First-principles data

Sr-Mg compound Sr4Mg3 (Cmmm), substitutional indium impurity at the magnesium site (In_Mg), 1 in 12
functional: r2SCAN meta-GGA
remark: doubtful
substitution energy: -0.85 eV